Calculated properties

orthorhombic MoNa5NO4 [Cmcm], substitutional sulfur impurity at the nitrogen site (SN), 1 of 4 replaced
functional: mBEEF
remark: doubtful
calculated largest gap near E_F: 2.004 eV